According to LAK on r2SCAN geometries, an O atom (bonded to 1 Ga and 3 Zn at 1.89 to 2.00 Å) in amorphous-phase InGaZnO4 (defect-free quenched configuration #6) (remark: such values missed their lab check; a learned potential made the glass; the sign means little, as η is near 1) has a ¹⁷O QCC (C_Q) of 1.87 MHz.